Simulation summary

At the r2SCAN on HSE06 geometries level, the $\mathrm{V_{Si}}$ defect in hafnium orthosilicate in I4$_{1}$/amd (charge +1, spin 3/2, about Cs symmetry, nucleus: O with 1 Si at 1.78 Å and 2 Hf at 2.20 to 2.29 Å, 4.59 Å from the atom with the most spin, mean of 2 alike) (remark: this charge is never the stable one; a lower, rearranged state exists; the state is in doubt; the ground state is unsure; in a test radical the isotropic part was over 25% off the all-electron value) shows a ¹⁷O hyperfine coupling (A$_{xx}$ + A$_{yy}$ + A$_{zz}$)/3 of -25.2 MHz and a ¹⁷O dipolar hyperfine coupling T (A∥ = a$_{iso}$ + 2T) of -24.0 MHz.
According to r2SCAN on HSE06 geometries, the $\mathrm{Mg_{Al}}$ defect in α-aluminium oxide in R$\bar{3}$c (charge +1, spin 1, about C1 symmetry, nucleus: O with 3 Al at 1.84 to 1.92 Å and 1 Mg at 1.96 Å, 4.25 Å from the atom with the most spin) (remark: in a test radical the isotropic part was over 25% off the all-electron value) has a ¹⁷O hyperfine coupling (A$_{xx}$ + A$_{yy}$ + A$_{zz}$)/3 of -7.52 MHz and a ¹⁷O dipolar hyperfine coupling T (A∥ = a$_{iso}$ + 2T) of -8.72 MHz.
At the DD-PBE0 on HSE06 geometries level, the $\mathrm{H_{i}}$–$\mathrm{V_{Si}}$ center in low quartz (silicon dioxide) (charge -2, spin 1/2, about C1 symmetry, nucleus: O with 2 Si at 1.58 to 1.87 Å, 2.3 Å from the atom with the most spin) shows a ¹⁷O hyperfine coupling (A$_{xx}$ + A$_{yy}$ + A$_{zz}$)/3 of -60.7 MHz, a ¹⁷O dipolar hyperfine coupling T (A∥ = a$_{iso}$ + 2T) of -9.93 MHz, a nuclear quadrupole coupling constant of ¹⁷O of -5.88 MHz and a N↑ − N↓ in the atom's Voronoi cell of 0.056 electrons.
At the r2SCAN on HSE06 geometries level, the $\mathrm{Cu_{Ti}}$ defect in anatase titania (charge 0, spin 3/2, about C2v symmetry, nucleus: O with 3 Ti at 1.92 to 2.00 Å, 3.83 Å from the atom with the most spin, mean of 4 alike) (remark: a lower, rearranged state exists; in a test radical the isotropic part was over 25% off the all-electron value) shows a ¹⁷O hyperfine coupling (A$_{xx}$ + A$_{yy}$ + A$_{zz}$)/3 of -3.43 MHz and a ¹⁷O dipolar hyperfine coupling T (A∥ = a$_{iso}$ + 2T) of -2.70 MHz.
According to r2SCAN on HSE06 geometries, the $\mathrm{N_{i}}$ defect in ordered Hf$_{0.5}$Zr$_{0.5}$O$_{2}$ in Pc (polar orthorhombic phase, Hf and Zr in alternate (001) planes, charge -2, spin 1/2, about C1 symmetry, nucleus: O with 1 Zr at 2.05 Å and 2 Hf at 2.06 to 2.19 Å, 2.44 Å from the atom with the most spin) (remark: this charge is never the stable one; in a test radical the isotropic part was over 25% off the all-electron value) has a ¹⁷O hyperfine coupling (A$_{xx}$ + A$_{yy}$ + A$_{zz}$)/3 of -21.1 MHz and a ¹⁷O dipolar hyperfine coupling T (A∥ = a$_{iso}$ + 2T) of -7.54 MHz.
At the PBEsol on HSE06 geometries level, the $\mathrm{O_{i}}$–$\mathrm{Al_{Si}}$ center in 4H-silicon carbide in P6$_{3}$mc (4H polytype, charge 0, spin 1/2, on the quasi-cubic site of Si, about Cs symmetry, nucleus: O with 1 C at 1.37 Å, 1 Si at 1.67 Å and 1 Al at 1.86 Å, part of the defect, 1.37 Å from the atom with the most spin) shows a ¹⁷O hyperfine coupling (A$_{xx}$ + A$_{yy}$ + A$_{zz}$)/3 of -11.2 MHz, a ¹⁷O dipolar hyperfine coupling T (A∥ = a$_{iso}$ + 2T) of -14.0 MHz, a nuclear quadrupole coupling constant of ¹⁷O of 7.66 MHz and a N↑ − N↓ in the atom's Voronoi cell of 0.081 electrons.
At the HSE06 level, the $\mathrm{V_{Si}}$ defect in sinoite (disilicon dinitride oxide) (charge -1, spin 1/2, about C1 symmetry, nucleus: O with 2 Si at 1.63 to 1.81 Å, 3.05 Å from the atom with the most spin) (remark: this charge is never the stable one) shows a ¹⁷O hyperfine coupling (A$_{xx}$ + A$_{yy}$ + A$_{zz}$)/3 of -6.59 MHz, a ¹⁷O dipolar hyperfine coupling T (A∥ = a$_{iso}$ + 2T) of -2.12 MHz, a nuclear quadrupole coupling constant of ¹⁷O of -6.17 MHz, a η$_{EFG}$ of 0.47, a N↑ − N↓ in the atom's Voronoi cell of 0.012 electrons and a local s-channel spin population (PAW-sphere projection) of 0.001 electrons.
At the DD-PBE0 on HSE06 geometries level, N on O's site in α-quartz GeO2 in P3121 (charge 0, spin 1/2, about C1 symmetry, nucleus: O with 2 Ge at 1.74 Å, 2.85 Å from the atom with the most spin) shows a ¹⁷O hyperfine coupling (A$_{xx}$ + A$_{yy}$ + A$_{zz}$)/3 of -2.96 MHz, a ¹⁷O dipolar hyperfine coupling T (A∥ = a$_{iso}$ + 2T) of -0.94 MHz, a nuclear quadrupole coupling constant of ¹⁷O of -7.61 MHz and a N↑ − N↓ in the atom's Voronoi cell of 0.003 electrons.